DFT results

## bare low-quartz SiO₂(0001) closed by Si-O-Si bridges, band of the symmetric N-C stretch of CH3 bonded to N (mixed with the rock of CH3 bonded to N; Si-N stretch of N bonded to two C and Si; one mode per cell) at the reacting site after the step SiMe3(NMe2) → SiMe3* + NMe2*, computational cell 1.4 nm² in area
r²SCAN+rVV10 results
remark: the product may have lower forms
mean internuclear distance r of the bonds taking part in the stretch: 1.456 angstrom
k_∥ (Cartesian, interatomic, along the bond): 19.9 eV/Å²
share of the assigned vibration in the band: 51 %